Calculated properties

formula; space group; system; theory; result
FeI2; P-3m1; -1.5% biaxial strain in the (0001) plane; rev-vdW-DF2; V/N 29 A^3/atom
BaPb₃; R3̄m; +1.5% [0001]/[112̄0] shear strain; PET-MAD-S 1.6 (machine-learned potential); "strain energy per atom 0.357 meV atom⁻¹; shear stress 0.218 GPa"
Cd2SeTe; R3m; -; r2SCAN; lowest optical phonon frequency at Γ (imaginary shown as negative) 30.95 cm^-1
Pb₅SSe₄; Immm; ε_[001] = +2.4%, uniaxial; r2SCAN; conduction-band effective mass 0.16 mₑ